Calculations on Sc$_{7}$SiS$_{5}$ (Cmcm, No. 63) with DFT (r2SCAN) yield a net magnetic moment μ of 0.00 μB per atom.